Formula  Space group  Functional  Lowest direct quasiparticle bandgap at the evGW₀ level [eV]
LiBeN  P21/c  evGW0 from r2SCAN  5.18